First-principles data

HSE run on AlBN2 in P3m1, silicon dopant on an aluminum site (site 1 of 2), under -2% of biaxial strain in the (0001) plane (on the ordered crystal's own axes), 1 in 8 finished: calculated widest gap near the Fermi level = 4.054 eV, calculated gap between filled and empty levels = 0.000 eV
r²SCAN run on Ti9WGe6 in Amm2, antimony dopant on a germanium site (site 2 of 4), 1 in 12 (remark: doubtful: it includes the strain energy of another functional's geometry) finished: substitution energy = 0.94 eV
MEAM (force field) run on CrNi3 in P-6m2 finished: elastic constant C44 = 53.81 GPa, Poisson's ratio (Hill average) = 0.322, longitudinal speed of sound in a polycrystal = 5.748 km/s, transverse speed of sound in a polycrystal = 2.943 km/s, elastic Debye temperature = 438.6 K
MEAM (force field) run on MnFe2Co (010) in Imm2, 8.1 Å film finished: surface energy = 2.12 J/m²